Calculations on the reaction MoH2Cp2* → MoH2(cyclo[CCHCHCHCH])(Cp)* + H* on Mo(110) precovered with 1.7 (Cp) per nm² (A = 1.75 nm²) with r²SCAN+rVV10//rev-vdW-DF2 (remark: the same calculation in rev-vdW-DF2 missed its lab check on clean surfaces' barriers; the clean surface's value is doubtful) yield a transition-state energy relative to that on the clean surface, both referenced to the gas phase of 0.44 eV.
With optB88-vdW//rev-vdW-DF2, we obtain for the decomposition of surface-bound RuOF to surface-bound RuO and F on Ru(0001) with 23.6 coadsorbed B atoms per nm² (A = 1.02 nm²) (remark: the same calculation in rev-vdW-DF2 missed its lab check on clean surfaces' barriers; the layer has a lower arrangement that the search missed; the surface itself rearranges; the search may have missed a lower arrangement of the layer; only an estimate, as no saddle converged) a transition-state energy relative to that on the clean surface, both referenced to the gas phase of -2.31 eV.